Computed values

formula  system  method  remark  ΔE_rxn (species adsorbed separately) [eV]
decomposition of adsorbed SiOC(CH3)(CHC(CH3)(O)) to adsorbed acetylacetonate and adsorbed atomic silicon on the (0001) surface of ruthenium  acac: acetylacetonate  r²SCAN+rVV10//rev-vdW-DF2  not checked against measurements  -0.15